crystal	case	functional	remark	electron affinity [eV]
indium monosulfide (InS)	freestanding sheet	revTPSS	-	4.41
GST124 (GeSb2Te4)	freestanding sheet, uniaxial strain ε_xx = -1%, x ∥ shortest lattice vector	PBEsol	doubtful	4.64
indium monoselenide (InSe)	freestanding sheet, uniaxial strain ε_xx = +1.6%, x ∥ shortest lattice vector	r2SCAN	-	4.35
Pt3S2Te2Se2	sheet	r2SCAN	-	4.42